monoclinic Li$_{11}$TiP$_5$ in Cm
functional: r2SCAN shifted to the HSE06 gap
static refractive index n(0): 2.77
ε$_{inf}$: 7.65
589 nm refractive index: 3.50
long-wavelength birefringence: 0.205
optical birefringence at 589 nm: 0.620
direct absorption onset at α = 1 μm⁻¹: 1.70 eV

Cs3AcV2S8 in P-3m1
functional: r2SCAN+rVV10
occupied V 3d band center relative to the valence band maximum: -2.26 eV
S 3p orbital occupancy per atom: 4.7
occupied S 3p band center relative to the valence band maximum: -1.66 eV